DFT results

Calculations on CsAg₂Br₂Cl (space group Cmcm) with r2SCAN+rVV10 yield a main component Vzz of the EFG tensor at Br of 18.9 ×10²¹ V/m², an asymmetry parameter of the electric field gradient at Br of 0.77, an abs(CQ) for Br of 141 MHz, a frequency of the uppermost Br NQR line of 77.3 MHz, a main component Vzz of the EFG tensor at Cl of 4.42 ×10²¹ V/m² and an asymmetry parameter of the electric field gradient at Cl of 0.45. With r2SCAN+U, we obtain for Rb2UCl6 (space group C2/m) a main component Vzz of the EFG tensor at Rb of -1.13 ×10²¹ V/m², an asymmetry parameter of the electric field gradient at Rb of 0.67, an abs(CQ) for Rb of 3.63 MHz and a frequency of the uppermost Rb NQR line of 1.95 MHz. With r2SCAN, we obtain for intermetallic TaVCr (space group Imma) a main component Vzz of the EFG tensor at Ta of 3.28 ×10²¹ V/m², an asymmetry parameter of the electric field gradient at Ta of 0.74, an abs(CQ) for Ta of 251 MHz, a frequency of the uppermost Ta NQR line of 50.7 MHz, a main component Vzz of the EFG tensor at V of -0.61 ×10²¹ V/m² and an asymmetry parameter of the electric field gradient at V of 0.39. With r2SCAN, we obtain for Mn2IrPt9 (space group P4/mmm) a main component Vzz of the EFG tensor at Mn of 0.07 ×10²¹ V/m², an asymmetry parameter of the electric field gradient at Mn of 0.00, an abs(CQ) for Mn of 0.525 MHz and a frequency of the uppermost Mn NQR line of 0.158 MHz. With r2SCAN, we obtain for nickel palladium gold selenide (Ni₃Pd₂AuSe₈) (space group R3m) a main component Vzz of the EFG tensor at Ni of -1.14 ×10²¹ V/m², an asymmetry parameter of the electric field gradient at Ni of 0.47, an abs(CQ) for Ni of 4.48 MHz and a frequency of the uppermost Ni NQR line of 2.32 MHz. Calculations on HfZrTiNiPd₃As₄ (space group Pm) with r2SCAN yield a main component Vzz of the EFG tensor at Hf of -7.23 ×10²¹ V/m², an asymmetry parameter of the electric field gradient at Hf of 0.16, an abs(CQ) for Hf of 590 MHz, a frequency of the uppermost Hf NQR line of 126 MHz, a main component Vzz of the EFG tensor at Zr of 4.69 ×10²¹ V/m² and an asymmetry parameter of the electric field gradient at Zr of 0.48. Calculations on BaRhPdBi2 (space group P21/m) with r2SCAN+rVV10 yield a main component Vzz of the EFG tensor at Ba of 2.12 ×10²¹ V/m², an asymmetry parameter of the electric field gradient at Ba of 0.43, an abs(CQ) for Ba of 12.1 MHz, a frequency of the uppermost Ba NQR line of 6.23 MHz, a main component Vzz of the EFG tensor at Rh of 1.30 ×10²¹ V/m² and an asymmetry parameter of the electric field gradient at Rh of 0.90. Calculations on potassium cadmium plutonium sulfide (K₂CdPuS₄) (space group P2/m) with r2SCAN+rVV10 yield a main component Vzz of the EFG tensor at Cd of 3.53 ×10²¹ V/m² and an asymmetry parameter of the electric field gradient at Cd of 0.59. With r2SCAN, we obtain for intermetallic Sr₃NiZn₃ (space group C2/m) a main component Vzz of the EFG tensor at Ni of -1.20 ×10²¹ V/m², an asymmetry parameter of the electric field gradient at Ni of 0.35, an abs(CQ) for Ni of 4.70 MHz and a frequency of the uppermost Ni NQR line of 2.40 MHz. Calculations on C₂H₂N₆ (space group P2₁/c) with r2SCAN+rVV10 yield a main component Vzz of the EFG tensor at C of -1.52 ×10²¹ V/m², an asymmetry parameter of the electric field gradient at C of 0.41, a main component Vzz of the EFG tensor at H of 2.82 ×10²¹ V/m², an asymmetry parameter of the electric field gradient at H of 0.12, an abs(CQ) for H of 0.195 MHz and a frequency of the uppermost H NQR line of 0.152 MHz. With r2SCAN, we obtain for La2Pd3Zn (space group Fmmm) a main component Vzz of the EFG tensor at Zn of 8.42 ×10²¹ V/m², an asymmetry parameter of the electric field gradient at Zn of 0.15, an abs(CQ) for Zn of 24.8 MHz and a frequency of the uppermost Zn NQR line of 7.42 MHz. With r2SCAN+rVV10, we obtain for C₁₄H₂₆AuF₆N₁₀Ni₂O₄P (space group P1̄) a main component Vzz of the EFG tensor at Ni of -0.97 ×10²¹ V/m², an asymmetry parameter of the electric field gradient at Ni of 0.26, an abs(CQ) for Ni of 3.81 MHz, a frequency of the uppermost Ni NQR line of 1.93 MHz, a main component Vzz of the EFG tensor at P of -0.43 ×10²¹ V/m² and an asymmetry parameter of the electric field gradient at P of 0.27. With r2SCAN+rVV10, we obtain for calcium magnesium antimonide (Ca₂MgSb₂) (space group P2₁/c) a main component Vzz of the EFG tensor at Mg of 0.95 ×10²¹ V/m², an asymmetry parameter of the electric field gradient at Mg of 0.58, an abs(CQ) for Mg of 4.56 MHz and a frequency of the uppermost Mg NQR line of 1.29 MHz. Calculations on ScAu8Al2 (space group C2/m) with r2SCAN yield a main component Vzz of the EFG tensor at Sc of 1.13 ×10²¹ V/m², an asymmetry parameter of the electric field gradient at Sc of 0.39, an abs(CQ) for Sc of 5.99 MHz, a frequency of the uppermost Sc NQR line of 1.26 MHz, a main component Vzz of the EFG tensor at Al of 1.04 ×10²¹ V/m² and an asymmetry parameter of the electric field gradient at Al of 0.05. Calculations on Cs2LiAsS4 (space group Fddd) with r2SCAN+rVV10 yield a main component Vzz of the EFG tensor at S of 21.7 ×10²¹ V/m², an asymmetry parameter of the electric field gradient at S of 0.02, an abs(CQ) for S of 36.4 MHz and a frequency of the uppermost S NQR line of 18.2 MHz. With r2SCAN+rVV10, we obtain for cesium americium chloride (Cs₂AmCl₆) (space group I4/mmm) a main component Vzz of the EFG tensor at Cs of 0.65 ×10²¹ V/m², an asymmetry parameter of the electric field gradient at Cs of 0.00, an abs(CQ) for Cs of 0.054 MHz and a frequency of the uppermost Cs NQR line of 0.012 MHz. Calculations on silver indium selenide (AgIn₅Se₈) (space group C2) with r2SCAN+rVV10 yield a main component Vzz of the EFG tensor at Ag of 1.60 ×10²¹ V/m² and an asymmetry parameter of the electric field gradient at Ag of 0.21. Calculations on intermetallic Ce₂Pd₂Cd (space group P4/mbm) with r2SCAN yield a main component Vzz of the EFG tensor at Pd of 9.98 ×10²¹ V/m², an asymmetry parameter of the electric field gradient at Pd of 0.61, an abs(CQ) for Pd of 159 MHz, a frequency of the uppermost Pd NQR line of 45.0 MHz, a main component Vzz of the EFG tensor at Cd of 4.74 ×10²¹ V/m² and an asymmetry parameter of the electric field gradient at Cd of 0.04. With r2SCAN, we obtain for erbium chromium silicide (ErCr₂Si₂) (space group I4/mmm) a main component Vzz of the EFG tensor at Cr of 2.30 ×10²¹ V/m², an asymmetry parameter of the electric field gradient at Cr of 0.00, an abs(CQ) for Cr of 8.35 MHz, a frequency of the uppermost Cr NQR line of 4.18 MHz, a main component Vzz of the EFG tensor at Si of 1.69 ×10²¹ V/m² and an asymmetry parameter of the electric field gradient at Si of 0.00. Calculations on intermetallic Pd₄Au₃Al₂ (space group C2/m) with r2SCAN yield a main component Vzz of the EFG tensor at Al of 2.34 ×10²¹ V/m², an asymmetry parameter of the electric field gradient at Al of 0.24, an abs(CQ) for Al of 8.30 MHz and a frequency of the uppermost Al NQR line of 2.46 MHz. With r2SCAN+rVV10, we obtain for CdZnTeSe (space group Cc) a main component Vzz of the EFG tensor at Te of -3.99 ×10²¹ V/m², an asymmetry parameter of the electric field gradient at Te of 0.12, a main component Vzz of the EFG tensor at Se of 1.99 ×10²¹ V/m² and an asymmetry parameter of the electric field gradient at Se of 0.45. With r2SCAN, we obtain for KAm(NH₂)₄ (space group C2/c) a main component Vzz of the EFG tensor at K of 1.82 ×10²¹ V/m², an asymmetry parameter of the electric field gradient at K of 0.56, an abs(CQ) for K of 2.66 MHz and a frequency of the uppermost K NQR line of 1.40 MHz. With r2SCAN, we obtain for lanthanum aluminum germanide (La₃Al₉Ge₂) (space group Immm) a main component Vzz of the EFG tensor at Ge of 7.12 ×10²¹ V/m², an asymmetry parameter of the electric field gradient at Ge of 0.82, an abs(CQ) for Ge of 33.8 MHz and a frequency of the uppermost Ge NQR line of 5.30 MHz. With r2SCAN, we obtain for YScNi2Ga2 (space group P-3m1) a main component Vzz of the EFG tensor at Ni of 5.20 ×10²¹ V/m², an asymmetry parameter of the electric field gradient at Ni of 0.00, an abs(CQ) for Ni of 20.4 MHz, a frequency of the uppermost Ni NQR line of 10.2 MHz, a main component Vzz of the EFG tensor at Ga of 11.9 ×10²¹ V/m² and an asymmetry parameter of the electric field gradient at Ga of 0.00. Calculations on Th₂CP (space group R3̄m) with r2SCAN yield a main component Vzz of the EFG tensor at P of 0.01 ×10²¹ V/m². Calculations on Y₆SbAs₂Se₃ (space group C2/m) with r2SCAN+rVV10 yield a main component Vzz of the EFG tensor at Sb of 1.59 ×10²¹ V/m², an asymmetry parameter of the electric field gradient at Sb of 0.37, an abs(CQ) for Sb of 20.9 MHz, a frequency of the uppermost Sb NQR line of 6.11 MHz, a main component Vzz of the EFG tensor at As of 1.37 ×10²¹ V/m² and an asymmetry parameter of the electric field gradient at As of 0.32. With r2SCAN, we obtain for intermetallic Pd₃Au₂Zn (space group Cmmm) a main component Vzz of the EFG tensor at Zn of -0.14 ×10²¹ V/m², an asymmetry parameter of the electric field gradient at Zn of 0.94, an abs(CQ) for Zn of 0.404 MHz and a frequency of the uppermost Zn NQR line of 0.108 MHz. With r2SCAN, we obtain for intermetallic Ca₂MgAg₄Ga₃ (space group P4̄m2) a main component Vzz of the EFG tensor at Ca of 1.09 ×10²¹ V/m², an asymmetry parameter of the electric field gradient at Ca of 0.43, an abs(CQ) for Ca of 1.08 MHz, a frequency of the uppermost Ca NQR line of 0.227 MHz and a main component Vzz of the EFG tensor at Mg of 0.03 ×10²¹ V/m². Calculations on SnB₄S₇ (space group Pmn2₁) with r2SCAN yield a main component Vzz of the EFG tensor at Sn of -9.63 ×10²¹ V/m² and an asymmetry parameter of the electric field gradient at Sn of 0.28. Calculations on intermetallic La₂CuGa₃ (space group Fmmm) with r2SCAN yield a main component Vzz of the EFG tensor at Cu of 8.92 ×10²¹ V/m², an asymmetry parameter of the electric field gradient at Cu of 0.01, an abs(CQ) for Cu of 47.5 MHz and a frequency of the uppermost Cu NQR line of 23.7 MHz. With r2SCAN, we obtain for sodium chromium titanium selenide (Na₃Cr₂TiSe₆) (space group C2/m) a main component Vzz of the EFG tensor at Cr of 0.70 ×10²¹ V/m², an asymmetry parameter of the electric field gradient at Cr of 0.09, an abs(CQ) for Cr of 2.54 MHz, a frequency of the uppermost Cr NQR line of 1.27 MHz, a main component Vzz of the EFG tensor at Ti of 6.94 ×10²¹ V/m² and an asymmetry parameter of the electric field gradient at Ti of 0.08. With r2SCAN+rVV10, we obtain for C20H14Co (space group P-1) a main component Vzz of the EFG tensor at Co of -13.0 ×10²¹ V/m², an asymmetry parameter of the electric field gradient at Co of 0.67, an abs(CQ) for Co of 132 MHz and a frequency of the uppermost Co NQR line of 27.0 MHz.